r²SCAN+rVV10 gives a single Co adatom on one layer of pseudomorphic Pd on Cu(100) (remark: the adatom is partly embedded, or the surface buckles under it; the added element's arrangement is assumed) a minimum adatom–Pd distance in the ground-state adsorption geometry of 2.46 Å, a vertical distance above the outermost atom of the clean surface, at the minimum-energy site of 1.56 Å, a Bader charge at the lowest-energy site of 0.51 e and an absolute Hirshfeld spin moment of the adatom at its most stable site of 2.49 μ_B. LC-ωPBE-D3(BJ)/SMD//B3LYP-D4 predicts that the Si(NH2)3-NH2 + HF reaction in water (Si–N bond breaking, silicon nitride cluster model) (no further explicit waters, etchant at 1 mol/L, associative path) (remark: this method missed its lab check; ωB97M-V's Si-N barriers are far below those from measured etch rates) has an activation free energy at 25 °C (largest rise from the reactants or any earlier minimum) of 37.1 kJ mol⁻¹ and a log10(k_Eyring/s⁻¹) per bond at 25 °C with 1 mol/L etchant of 6.3.